Calculated properties

## monoclinic In(SO4)(OH) (C2/c)
DFT-r2SCAN results
mean atoms-in-molecules (AIM) charge on In: 2.15 e
mean atoms-in-molecules (AIM) charge on H: 0.63 e
mean atoms-in-molecules (AIM) charge on S: 4.13 e
mean atoms-in-molecules (AIM) charge on O: -1.38 e

## triclinic Rb2NaTaS4 (P-1)
r2SCAN+rVV10 results
average volume per atom: 29.4 Å³/atom

## K3InNp2O9 (P-3m1)
r2SCAN+U results
largest spin magnetic moment in an atom-centered sphere: 1.05 Bohr magnetons

## TaMnFeCo (F-43m)
DFT-r2SCAN results
single-crystal elastic constant C11: 278 GPa
single-crystal elastic constant C12: 172 GPa
single-crystal elastic constant C44: 123 GPa

## hexagonal LaIrGa (P-62m)
DFT-r2SCAN results
(ρλ)_max (worst transport axis): 21.6 ×10⁻¹⁶ Ω m²

## monoclinic MnPd8Zn2 (C2/m)
DFT-r2SCAN results
(ρλ)_max (worst transport axis): 25.3 ×10⁻¹⁶ Ω m²

## Zn8Si (I4/mmm)
DFT-r2SCAN results
λ at the reflectance dip: 460 nm
reflectivity at the dip wavelength: 77 %

## orthorhombic CsMgTiF6 (Imma)
DFT-HSE06 results
calculated band-gap energy: 3.23 eV

## monoclinic Sr2MnWO6 (P21/c)
r2SCAN+U results
pressure coefficient of the band gap dE_g/dP: -49.1 meV/GPa
calculated bandgap volume deformation potential αV: 6.84 eV
calculated volume deformation potential of the minimum direct band gap: 6.81 eV
d ln M/d ln V: 0.11
B: 139 GPa

## tetragonal LaMnSb2 (P4/nmm)
r2SCAN+rVV10 results
average volume per atom: 26.4 Å³/atom

## tetragonal ScRu4Sn3 (I4/mmm)
DFT-r2SCAN results
Sn 5p electron count per atom (filled states): 2.6
EF-referenced center of mass of the occupied Sn 5p partial DOS: -4.14 eV

## Ca2MgCu2 (C2/c)
DFT-r2SCAN results
closest Cu–Cu contact distance: 2.43 angstrom
Mg–Cu nearest-neighbor distance: 2.73 angstrom
Ca–Cu nearest-neighbor distance: 3.07 angstrom

## monoclinic MnTh2Se5 (C2/c)
r2SCAN+rVV10 results
E above hull: 0.0 meV atom⁻¹
crystal binding energy relative to isolated atoms: 5.48 eV/atom
density: 7.64 g/cm³
formation energy per atom including spin-orbit coupling: -1.763 eV/atom

## Ba2TeF2 (I4/mmm)
r2SCAN+rVV10 shifted to the HSE06 gap results
direct optical absorption onset E_onset at 1 μm⁻¹: 3.26 eV
calculated absorption threshold measured from the band-gap energy: 0.06 eV
direct optical absorption onset E_onset at 10 μm⁻¹: 3.91 eV
optical absorption coefficient for vertical transitions at a wavelength of 589 nm: 0.00 per μm
theoretical maximum power conversion efficiency of a 0.5 μm thick solar cell from direct absorption: 2.4 %

## monoclinic CaLa2Cr2Ti2O12 (C2)
r2SCAN+U shifted to the HSE06 gap results
refractive index n along [010] at λ = 589 nm: 2.33
index of refraction at 16° to the a-axis for a wavelength of 589 nm: 2.72
n(589 nm) at 16° from c: 2.76

## Ca4MgZn5 (P4/mmm)
DFT-r2SCAN results
imaginary part of the interband dielectric function at 0.5 eV: 63
imaginary part of the interband dielectric function at 0.75 eV: 26
imaginary part of the interband dielectric function at 1 eV: 12
imaginary part of the interband dielectric function at 1.25 eV: 8.4
imaginary part of the interband dielectric function at 1.5 eV: 7.1
imaginary part of the interband dielectric function at 2 eV: 8.8

## monoclinic Ca2In2Ga (C2/m)
DFT-r2SCAN results
volume-normalized absorption cross section of a small nanosphere in water (400–700 nm): 14 μm²/μm³
volume-normalized absorption cross section of a small nanosphere in water (700–1350 nm): 4.4 μm²/μm³

## tetragonal Ruddlesden-Popper Sr3Hf2O7
r2SCAN shifted to the HSE06 gap results
real part of the refractive index at 589 nm with the electric field perpendicular to c: 1.94
real part of the refractive index for E ∥ c at 589 nm: 1.96

## Mn2Co2RhPtAl2 (P-4m2)
DFT-r2SCAN results
Mn 3d electron count per atom (filled states): 5.6
EF-referenced center of mass of the occupied Mn 3d partial DOS: -2.33 eV
Co 3d electron count per atom (filled states): 7.9
EF-referenced center of mass of the occupied Co 3d partial DOS: -1.63 eV
Rh 4d electron count per atom (filled states): 8.5
EF-referenced center of mass of the occupied Rh 4d partial DOS: -2.91 eV

## tetragonal La8Sb5Se (I-4)
r2SCAN+rVV10 results
rigidity modulus: 29.4 GPa
elastic modulus (E): 75.8 GPa
lateral contraction ratio ν: 0.29
density: 6.79 g/cm³
B: 60.0 GPa
universal anisotropy: 0.36

## orthorhombic LaNi4Ir (Cmmm)
DFT-r2SCAN results
imaginary part of the interband dielectric function at 0.5 eV: 74
imaginary part of the interband dielectric function at 0.75 eV: 57
imaginary part of the interband dielectric function at 1 eV: 46
imaginary part of the interband dielectric function at 1.25 eV: 38
imaginary part of the interband dielectric function at 1.5 eV: 34
imaginary part of the interband dielectric function at 2 eV: 26

## tetragonal YRhSi (P4/nmm)
DFT-r2SCAN results
spontaneous magnetization: 0.064 T
spin polarisation P(EF): 25 %

## tetragonal LaAu2Ga2 (I4/mmm)
DFT-r2SCAN results
density of states at the Fermi level with spin-orbit coupling: 0.48 per eV per atom

## BiHfSbO6 (P-31c)
r2SCAN shifted to the HSE06 gap + SOC results
direct optical absorption onset E_onset at 1 μm⁻¹: 3.34 eV
calculated absorption threshold measured from the band-gap energy: 0.15 eV
direct optical absorption onset E_onset at 10 μm⁻¹: 4.05 eV
optical absorption coefficient for vertical transitions at a wavelength of 589 nm: 0.00 per μm
theoretical maximum power conversion efficiency of a 0.5 μm thick solar cell from direct absorption: 2.0 %